When a substitutional Bi impurity at the Te site in tetragonal Cd3HgTe4 (I-42m) (1 in every 16 substituted) is calculated with r2SCAN+rVV10 (remark: doubtful: it includes the strain energy of another functional's geometry), the substitution energy is 1.80 eV.

When a substitutional Pd impurity at the Cu site (site 2 of 2) in hexagonal SrCu (P6_3/mmc) (1 in every 16 substituted) is calculated with r2SCAN, the lattice constant a is 4.289 Å, the lattice constant c is 15.78 Å, the mean distance from the doped site to its 3 nearest neighbours is 2.542 Å and the change in volume per atom is 0.689 %.

When a substitutional Te impurity at the Se site (next to 1 Ga) in monoclinic LaGaSe2 (Pm) (12.5% Te doping) is calculated with HSE06, the lattice constant a is 4.252 Å, the lattice constant b is 4.309 Å, the lattice constant c is 5.920 Å, the mean distance from the doped site to its nearest neighbour is 2.625 Å and the change in volume per atom is 2.857 %.

When tetragonal Hf2ZrC3 (I4/mmm) is calculated with r2SCAN, the volume is 12.7 Å³/atom.